| formula | symmetry | system | theory | remark | result |
|---|---|---|---|---|---|
| Co9Al2Ge | P-3m1, trigonal | - | GGA-PBEsol | - | energy of formation -0.15 eV per atom |
| Gd2RuMnO6 | Fm-3m, cubic | - | LDA | - | energy of formation -2.47 eV per atom |
| TaSbO5 | Pm | - | GGA-PBE | - | volume 14.1 Å³ per atom |
| ordered Hf0.6Zr0.4N | R-3m, rhombohedral | uniaxial strain ∥ [010]: +1.5% | GGA-PBE | - | lattice constant a 3.228 Å; lattice constant c 39.32 Å; density 10.96 g/cm³; mean distance to the nearest neighbour 2.261 Å; shortest distance from Hf to its first shell of neighbours 2.243 Å; longest distance from Hf to its first shell of neighbours 2.287 Å |
| CuAu-ordered GaAs0.5P0.5 | - | - | SCAN | - | volume 21.6 Å³ per atom |
| NbW3C4 | Imm2 | +3% biaxial strain in the (100) plane | MACE-MPA-0 (machine-learned potential) | - | volume 11.0 Å³ per atom |
| CuNi | P-6m2, hexagonal | - | r²SCAN | doubtful | density of states within about 0.2 eV of the Fermi level 0.796 states/eV per atom; spin polarisation near the Fermi level -53.86 %; largest spin moment on one atom 0.474 μB |
| MgAg4Cd2Sn | R-3m, rhombohedral | uniaxial strain ∥ [0001]: -1% | GGA-PBE | - | density of states within about 0.2 eV of the Fermi level 0.269 states/eV per atom; energy relative to the unstrained cell 0.703 meV/atom; uniaxial stress, positive in tension -0.814 GPa |
| Sn3S4Se2 | - | free-standing 2D crystal, under an in-plane biaxial strain of +1% | HSE06@PBE | - | computed band gap 1.81 eV |
| Pb3SnTi2O9 | P4mm, tetragonal | ε_biax = -1.5% in the (001) plane | GGA-PBEsol | - | lattice constant a 3.884 Å; lattice constant c 13.07 Å; density 8.255 g/cm³; mean distance to the nearest neighbour 2.032 Å; shortest distance from O to its first shell of neighbours 1.767 Å; longest distance from O to its first shell of neighbours 2.441 Å |
| ordered Cd0.5Mg0.5Te | P3m1, trigonal | ε_biax = -0.8% in the (0001) plane | PBE+D3(BJ) | - | hole mass (harmonic mean over directions) 0.307 m_e; energy relative to the unstrained cell 1.003 meV/atom; mean in-plane stress, positive in tension -0.535 GPa |
| Ta5WC2N4 | Cm, monoclinic | - | PET-OMat-S (machine-learned potential) | - | lowest optical phonon at the zone centre (negative if imaginary) 132.9 cm⁻¹ |
| AgNiCu2 | R-3m, rhombohedral | - | EAM (force field) | - | shear modulus (Hill average) 29.36 GPa; Young's modulus (Hill average) 81.16 GPa; elastic constant C11 158.1 GPa; elastic constant C12 90.08 GPa; elastic constant C13 83.81 GPa; elastic constant C33 207.4 GPa |
| magnesium metastannate | Pm-3m, cubic | - | GGA-PBE | - | volume 13.1 Å³ per atom |
| ordered Na0.5Li0.5VO2 | P-3m1, trigonal | - | GGA-PBE | - | density 4.513 g/cm³; mean distance to the nearest neighbour 2.056 Å; lattice constant a 2.776 Å; lattice constant c 10.79 Å; mean distance from the V site to its 6 nearest neighbours 2.014 Å |
| In2ScBN4 | Cm, monoclinic | - | GGA-PBEsol | - | volume 12.5 Å³ per atom |